Simulation summary

r²SCAN+rVV10 gives the BaO6SiTe (11-22) surface (space group P312) an E_surf of 1.04 J/m2.

r²SCAN predicts that the ordered AgBTe0.5Se1.5 (2 0 -1) surface (space group C2) has an E_surf of 0.26 J/m2.

r²SCAN+rVV10 gives BiInO2 (space group P63/mmc) a bulk modulus B0 of 130 GPa.

a fit to the RPA's screening (on r²SCAN's bands) gives GaSe2 (space group P21/c) an inverse screening length of 1.16 Å⁻¹.

As measured, Cs2Te (Pnma) has a band gap of 3.3 eV. r²SCAN+rVV10 gives Cs2Te (space group Fm-3m) a theoretical band-gap energy of 2.09 eV.

r²SCAN gives InOTi3 (space group Cmcm) a bulk modulus B0 of 141 GPa.

r²SCAN+rVV10 predicts that Fe3InSn2 (space group P6/mmm) has a V/N of 17.9 Å3/atom.

r²SCAN gives the (010) surface of Na3BiO4 (space group P2/c) an E_surf of 0.69 J/m2.